Within r2SCAN+rVV10, PtNiF2 (space group R-3m, rhombohedral) (+3.6% biaxial strain in (0001), no Poisson relaxation) is found to have a mean nearest-neighbour distance of 2.192 angstrom, a minimum first-shell distance around F of 1.973 angstrom and a maximum distance from F to its first-shell neighbors of 1.973 angstrom.

Within r²SCAN, Hg5Zn2Se3Te4 (space group R3m, rhombohedral) (lattice fixed to that of Cd5Zn2Se3Te4) is found to have a mean nearest-neighbour distance of 2.659 angstrom and a ⟨d⟩ from the Hg site to its 4 NNs of 2.737 angstrom.

Within r²SCAN, V4O9 (space group Pnma, orthorhombic) (+1.5% [010] uniaxial strain, lateral dimensions fixed) is found to have a mean nearest-neighbour distance of 1.743 angstrom, a minimum first-shell distance around O of 1.642 angstrom and a maximum distance from O to its first-shell neighbors of 1.990 angstrom.

Ti2Al3Co3 (space group R-3m, rhombohedral) (lattice fixed to that of Ti2Al3Pt3) was studied in r²SCAN, where its mean nearest-neighbour distance equals 2.561 angstrom and its ⟨d⟩ from the Co site to its 12 NNs equals 2.705 angstrom.

CoRuCuAl2 (space group P4mm, tetragonal) (sheared by +3.6% between the [001] and [100] axes) was studied in r²SCAN, where its mean nearest-neighbour distance equals 2.468 angstrom, its minimum first-shell distance around Cu equals 2.468 angstrom and its maximum distance from Cu to its first-shell neighbors equals 3.147 angstrom.

Y4N2STe2 (space group C2/m, monoclinic) (+1.6% [001] uniaxial strain, lateral dimensions fixed) was studied in HSE06, where its mean nearest-neighbour distance equals 2.438 angstrom, its minimum first-shell distance around Y equals 2.138 angstrom and its maximum distance from Y to its first-shell neighbors equals 2.340 angstrom.

PdNi2 (space group P-3m1, trigonal) (+1.5% biaxial strain in (0001), no Poisson relaxation) was studied in PBEsol, where its mean nearest-neighbour distance equals 2.491 angstrom, its minimum first-shell distance around Ni equals 2.426 angstrom and its maximum distance from Ni to its first-shell neighbors equals 2.637 angstrom.

Rh8Cu (space group I4/mmm, tetragonal) (sheared by +4.5% between the [001] and [100] axes) was studied in r²SCAN, where its mean nearest-neighbour distance equals 2.634 angstrom, its minimum first-shell distance around Cu equals 2.640 angstrom and its maximum distance from Cu to its first-shell neighbors equals 2.741 angstrom.

Within HSE06, Al7PSb6 (space group I-4m2, tetragonal) (+1.5% [100] uniaxial strain, lateral dimensions fixed) is found to have a mean nearest-neighbour distance of 2.625 angstrom, a minimum first-shell distance around P of 2.480 angstrom and a maximum distance from P to its first-shell neighbors of 2.498 angstrom.

Ta3W2Nb3 (space group Imm2, orthorhombic) (lattice fixed to that of Ta3W2Mo3) was studied in r²SCAN, where its mean nearest-neighbour distance equals 2.750 angstrom and its mean first-shell distance ⟨R⟩ for the Nb site equals 2.861 angstrom.

Within PBEsol, ZnBiAlSeTe3 (space group P1, triclinic) (lattice fixed to that of ZnInAlSeTe3) is found to have a mean nearest-neighbour distance of 2.578 angstrom and a ⟨d⟩ from the Bi site to its 4 NNs of 2.950 angstrom.

RaZn2P2 (space group P-3m1, trigonal) (lattice fixed to that of RaCd2P2) was studied in r²SCAN, where its mean nearest-neighbour distance equals 2.690 angstrom and its ⟨d⟩ from the Zn site to its 4 NNs equals 2.621 angstrom.

Within r²SCAN, In2Si2O7 (indium disilicate) (space group P2_1/c, monoclinic) (lattice fixed to that of Y2Si2O7) is found to have a mean nearest-neighbour distance of 1.742 angstrom and a ⟨d⟩ from the In site to its 6 NNs of 2.252 angstrom.

Within PBEsol, cubic barium titanium oxide (sheared by +1.5% between the [001] and [110] axes) is found to have a mean nearest-neighbour distance of 2.148 angstrom, a minimum first-shell distance around Ba of 2.794 angstrom and a maximum distance from Ba to its first-shell neighbors of 2.824 angstrom.

Within r²SCAN, SbCuTe2 (space group P2_1/m, monoclinic) (lattice fixed to that of NbCuTe2) is found to have a mean nearest-neighbour distance of 2.596 angstrom and a ⟨d⟩ from the Sb site to its 9 NNs of 3.111 angstrom.

Within r²SCAN, Y2O2Te (yttrium oxytelluride) (space group I4/mmm, tetragonal) (+2% biaxial strain in (110), no Poisson relaxation) is found to have a mean nearest-neighbour distance of 2.501 angstrom, a minimum first-shell distance around Y of 2.256 angstrom and a maximum distance from Y to its first-shell neighbors of 2.256 angstrom.

NbSnPtS6 (space group P3m1, trigonal) (sheared by +3.38% between the [1-100] and [11-20] axes) was studied in r2SCAN+rVV10, where its mean nearest-neighbour distance equals 2.464 angstrom, its minimum first-shell distance around Sn equals 2.519 angstrom and its maximum distance from Sn to its first-shell neighbors equals 2.557 angstrom.

Within r²SCAN, Al3SiCP2N (space group Pm, monoclinic) (lattice fixed to that of Ga3SiCP2N) is found to have a mean nearest-neighbour distance of 2.033 angstrom and a ⟨d⟩ from the Al site to its 2 NNs of 1.979 angstrom.

Cr4PdAlS8 (space group F-43m, cubic) (uudd state) was studied in PBEsol, where its mean nearest-neighbour distance equals 2.305 angstrom.

Hg6S4SeTe (space group P3m1, trigonal) (lattice fixed to that of Cd6S4SeTe) was studied in r²SCAN, where its mean nearest-neighbour distance equals 2.581 angstrom and its ⟨d⟩ from the Hg site to its 4 NNs equals 2.619 angstrom.

Within r²SCAN, hexagonal tantalum diboride (sheared by +2.4% between the [0001] and [11-20] axes) is found to have a mean nearest-neighbour distance of 1.994 angstrom, a minimum first-shell distance around Ta of 2.409 angstrom and a maximum distance from Ta to its first-shell neighbors of 2.460 angstrom.

Within HSE06, AgAlSe2 (silver aluminum diselenide) (space group P-4m2, tetragonal) (+3% biaxial strain in (001), no Poisson relaxation) is found to have a mean nearest-neighbour distance of 2.520 angstrom, a minimum first-shell distance around Al of 2.455 angstrom and a maximum distance from Al to its first-shell neighbors of 2.455 angstrom.

Within PBEsol, Pd2Fe3Co2 (space group Cm, monoclinic) (lattice fixed to that of Mn2Fe3Co2) is found to have a mean nearest-neighbour distance of 2.336 angstrom and a ⟨d⟩ from the Pd site to its 8 NNs of 2.472 angstrom.

Within r²SCAN, ScRh5Sb (space group P4/mmm, tetragonal) (lattice fixed to that of ScPd5Sb) is found to have a mean nearest-neighbour distance of 2.708 angstrom and a mean first-shell distance ⟨R⟩ for the Rh site of 2.795 angstrom.

Within r²SCAN, Co2AlSi2 (space group P-3m1, trigonal) (sheared by +3.38% between the [1-100] and [11-20] axes) is found to have a mean nearest-neighbour distance of 2.264 angstrom, a minimum first-shell distance around Co of 2.246 angstrom and a maximum distance from Co to its first-shell neighbors of 2.730 angstrom.

Within r²SCAN, Hf3Co4Al (space group R-3m, rhombohedral) (lattice fixed to that of Hf3Ru4Al) is found to have a mean nearest-neighbour distance of 2.696 angstrom and a mean first-shell distance ⟨R⟩ for the Co site of 2.863 angstrom.

Within r²SCAN, Ag6GeSO8 (space group I4_1/amd, tetragonal) (sheared by +4.5% between the [100] and [001] axes) is found to have a mean nearest-neighbour distance of 1.858 angstrom, a minimum first-shell distance around S of 1.480 angstrom and a maximum distance from S to its first-shell neighbors of 1.484 angstrom.

EuCa6 (space group R-3, rhombohedral) (+2.4% biaxial strain in (0001), no Poisson relaxation) was studied in PBEsol, where its mean nearest-neighbour distance equals 3.715 angstrom, its minimum first-shell distance around Eu equals 3.715 angstrom and its maximum distance from Eu to its first-shell neighbors equals 3.810 angstrom.

Within r²SCAN, YZnAl (space group Imm2, orthorhombic) (lattice fixed to that of YZnGa) is found to have a mean nearest-neighbour distance of 2.699 angstrom and a ⟨d⟩ from the Al site to its 3 NNs of 2.529 angstrom.

BaS (barium sulphide) (space group P6_3/mmc, hexagonal) (sheared by +6.75% between the [0001] and [11-20] axes) was studied in HSE06, where its mean nearest-neighbour distance equals 3.106 angstrom, its minimum first-shell distance around S equals 3.106 angstrom and its maximum distance from S to its first-shell neighbors equals 3.285 angstrom.

Within r²SCAN, Pb3SnTe4 (space group C2/m, monoclinic) (+1% biaxial strain in (001), no Poisson relaxation) is found to have a mean nearest-neighbour distance of 3.236 angstrom, a minimum first-shell distance around Te of 3.213 angstrom and a maximum distance from Te to its first-shell neighbors of 3.304 angstrom.

C7H6As2 (space group P2_1, monoclinic) (lattice fixed to that of C7H6P2) was studied in HSE06+D3, where its mean nearest-neighbour distance equals 1.231 angstrom and its mean first-shell distance ⟨R⟩ for the As site equals 1.659 angstrom.